Calculated properties

At the r2SCAN level, ordered Ga0.5Al0.5P0.25Sb0.75 (Pmm2) shows a formation energy from the elements of -0.30 eV/atom.

According to rSCAN, YWN3 (yttrium tungsten nitride) (C2/c) (remark: doubtful: it includes the strain energy of another functional's geometry) has a formation energy from the elements of -1.23 eV/atom.

At the r2SCAN level, RuCo2AlC (P4/mmm) (remark: doubtful) shows a formation energy from the elements of -0.16 eV/atom.

At the HSE06 level, Ta2NbW2Mo2 (Amm2) shows a formation energy from the elements of -0.07 eV/atom.

At the PBEsol level, ordered SnSe0.5Te0.5 (I4_1/amd) shows a formation energy from the elements of -0.34 eV/atom.

At the PBEsol level, Hf6Al2N (hafnium aluminum nitride) (Fm-3m) shows a formation energy from the elements of -0.59 eV/atom.

According to PET-MAD-S 1.6 (machine-learned potential), RaCd2As2 (radium cadmium arsenide) (P-3m1) has a formation energy from the elements of -0.69 eV/atom.

At the PET-MAD-S 1.6 (machine-learned potential) level, the Sr-Zn-Al compound Sr2Zn3Al (P-6m2) shows a formation energy from the elements of -0.25 eV/atom.

According to r2SCAN+D3(BJ)-ATM, ZrV2O7 (Pa-3) (remark: doubtful: it includes the strain energy of another functional's geometry) has a formation energy from the elements of -2.88 eV/atom.

At the r2SCAN level, Sc2NO (C2/c) shows a formation energy from the elements of -2.78 eV/atom.

According to SevenNet-0 (machine-learned potential), TiNi (nickel titanium) (Cmcm) has a formation energy from the elements of -0.44 eV/atom. When TiNi (B2, Pm-3m) is measured, the formation enthalpy is -68 kJ/mol.

At the PBEsol level, Cs2WOCl5 (I4mm) shows a formation energy from the elements of -1.67 eV/atom.

According to PBEsol, Au4Ag7Sb (gold silver antimonide) (C2/m) has a formation energy from the elements of -0.03 eV/atom.

According to r2SCAN+rVV10, Li3Ta2NbCo3Al3 (Imm2) has a formation energy from the elements of -0.30 eV/atom.

According to MS-PBEl, ZrCoSi (zirconium cobalt silicide) (Pnma) (remark: doubtful: it includes the strain energy of another functional's geometry) has a formation energy from the elements of -0.83 eV/atom.

According to r2SCAN, Sc2Ni3Si (P63/mmc) has a formation energy from the elements of -0.74 eV/atom.

At the SG4 level, Sc6TeSSe (Cm) (remark: doubtful: it includes the strain energy of another functional's geometry) shows a formation energy from the elements of -1.04 eV/atom.

At the HSE06 level, CdK2SbH (P2_1/m) shows a formation energy from the elements of -0.38 eV/atom.

At the PET-OMAD-S (machine-learned potential) level, Pb2HgS3 (lead mercury sulfide) (C2/m) shows a formation energy from the elements of -0.39 eV/atom.

At the r2SCAN-L level, the Sc-Pd-Ga compound ScPdGa (P-6m2) (remark: doubtful: it includes the strain energy of another functional's geometry) shows a formation energy from the elements of -0.78 eV/atom.

At the HSE06 level, β-TaNO shows a formation energy from the elements of -2.03 eV/atom.

According to r2SCAN, RbSmSe2 (R-3m) has a formation energy from the elements of -1.86 eV/atom.

At the SCAN+rVV10 level, Sr2NiCu3Si2 (strontium nickel copper silicide) (P3m1) (remark: doubtful: it includes the strain energy of another functional's geometry) shows a formation energy from the elements of -0.36 eV/atom.

At the PBEsol level, the Sc-Hf-Zr-Al compound ScHfZrAl3 (Imm2) shows a formation energy from the elements of -0.42 eV/atom.